First-principles data

DFT-LDA run on Tl2Ga2SeTe3 (Fmm2, No. 42), (100) biaxial strain, ε = +2% finished: elastic strain energy = 4.050 meV atom⁻¹, mean in-plane stress σ∥ (positive = tensile) = 1.113 GPa
DFT (PBEsol) run on Au3Cu3Sn2 (Amm2), +3% uniaxial strain along [100] (remark: doubtful) finished: elastic strain energy = 2.266 meV atom⁻¹